1. fragmentation of surface-bound Mo(NH3)Cl2 into surface-bound MoCl2 and NH3 on the (001) face of beta-Mo2N terminated by molybdenum and nitrogen: r²SCAN+rVV10//rev-vdW-DF2 (remark: the same calculation in rev-vdW-DF2 missed its lab check) activation barrier relative to the adsorbed reactant 0.94 eV